DFT results

compound; space group; case; theory; work function [eV]
ZnMn2Te4; Fd-3m; (110) surface, ending in ZnMnTe2 over Te; r²SCAN+rVV10; 5.11
tetragonal AuPt4Ca5(1 0 0); P4/mmm; terminated by Au (out of Pt4Au) over 5 Ca; r2SCAN; 3.40